O diffusion via the Si²⁺-BH-Si⁴⁺ pathway with BH substituted for the bridging O in the thick Si(001)/SiO2 interface model F (across 28, Si-O-Si bond angle 167°); PET-MAD (a learned potential); hop reaction energy (E_FS − E_IS): -0.480 eV; activation energy for migration: 1.80 eV
O-Si⁴⁺-O pathway for silicon migration around site 13 in glassy SiO2 with a single O vacancy (θ(Si-O-Si) = 120° and 151°); r2SCAN (VASP, on a learned potential's structure); ΔE_f referenced to the same atom in the Si crystal: 4.62 eV; hop reaction energy (E_FS − E_IS): 0.141 eV; activation energy for migration: 1.36 eV
oxygen on Ru(0001); r2SCAN (VASP, four layers); adsorption energy of atomic oxygen at 1/4 monolayer coverage: -3.03 eV; O adsorption energy (θ = 1/4 → 1/2 ML): -2.40 eV; ΔE_ads(O, 1/2 → 1 ML): -1.81 eV; work function change at 1/4 ML: 0.20 eV
Σ13(134) Cu grain boundary with C at interstitial site 1 and C substituted at the tight site; PET-MAD (a learned potential, grain ang: 16, relaxed ang: 12); segregation energy per defect: -1.09 eV; GB energy: -0.159 J/m2; excess volume V_ex: 0.522 angstrom
Ga for Si in plane 4 (site 1, with 4 Si as neighbours) at a contact of amorphous Ti0.50Si0.50 on Si, sample 14; r2SCAN (VASP, unrelaxed); segregation energy with respect to a bulk site: -0.632 eV; change in electron barrier height (ΔΦ_B,n): 0.574 eV
a-Ti0.50(Si,Ge)0.50/Si0.5Ge0.5 (contact sample 2, dopant: Sb on Ge, plane 4, site 3, NN: 1 Ge, 3 Si); PET-MAD (a learned potential, unrelaxed); segregation energy with respect to a bulk site: 0.0458 eV
oxygen on a monolayer of Mo on W(110), after 3 L of O2 at 300 K; kinetic Monte Carlo on PET-MAD (a learned potential); Θ(O): 0.55 ML
W Σ9(114) GB (structure 2) + Si_i (site 1); PET-MAD (a learned potential); segregation energy per defect: -1.91 eV; excess volume V_ex: 0.575 angstrom